Formula	Case	Theory	Electronic DOS in a window of about ±0.2 eV centered on the Fermi energy [states/eV per atom]
Fe3Mn2	(100) slab, around 10 Å thick, {211} surface in the parent cubic setting	GGA-PBE	1.601